Calculated properties

## C15 Ni2Hf in Fd-3m
PET-MAD-S 1.6 (machine-learned potential) results
minimum optical phonon frequency ω_min at the Γ point (imaginary modes negative): 96.40 cm^-1

## Zn4PbSeTe4 in R3m
DFT-r2SCAN results
volume per atom: 30.2 Å³ per atom

## Ge3C in P3m1
PET-MAD-S 1.6 (machine-learned potential) results
c44: 52.29 GPa
Poisson's ratio from the Hill-averaged bulk and shear moduli: 0.241
Vickers hardness (empirical model): 8.966 GPa
aggregate compressional wave velocity VP: 5.573 km/s
isotropic aggregate VS: 3.255 km/s
Debye temperature (elastic): 417.7 K

## SnSi2O6 in C2
DFT-PBE results
calculated energy band gap: 3.44 eV

## hexagonal FeGe in P6/mmm, spins alternating (0001) planes
DFT-PBE results
remark: doubtful: it includes the strain energy of another functional's geometry
energy difference E − E(FM start): -10.02 meV per Fe atom

## L12 MnPt3 in Pm-3m
AM05 results
magnetization M: 1.04 μB/atom
experiment: saturation moment per atom = 1.01 μB (Cu3Au type, 0 K, ordered state)

## W3VGe4Si4 in Imm2
revTPSS results
electronic DOS in a window of about ±0.4 eV centered on the Fermi energy: 0.270 states/eV per atom

## Zn5MgP in P4/mmm, on the lattice of MgPd5P
DFT-PBEsol results
electronic DOS in a window of about ±0.2 eV centered on the Fermi energy: 0.300 states/eV per atom